Simulation summary

amorphous InGaZnO4 (cooled at 270 K/ps), O atom (bonded to 3 In and 1 Zn; 3.75 Å from the defect) at interstitial H (charge -1; as a hydroxyl; nearest metals Zn at 2.6 Å, Zn at 2.7 Å, Zn at 2.8 Å, In at 2.9 Å and In at 3.3 Å)
functional: DFT (r2SCAN)
remark: such values missed their lab check; a learned potential made the glass; metals trap two of the electrons, and in HSE06 such forms are almost never as stable as charge +1; includes a lasting rearrangement of the glass; the sign means little, as η is near 1
electric quadrupole coupling constant C_Q of the O-17 nucleus: 1.93 MHz
EFG asymmetry parameter η: 0.94